Computed values

SrEuIr₄Ge₄ (Cmmm, No. 65) / DFT (PBEsol) / energy of mixing from EuIr2Ge2 and SrIr2Ge2 in the I4/mmm structure 4.201 meV/atom / Poisson's ratio (Hill average) 0.243 / longitudinal speed of sound in a polycrystal 4.381 km/s / transverse speed of sound in a polycrystal 2.554 km/s / elastic Debye temperature 320.6 K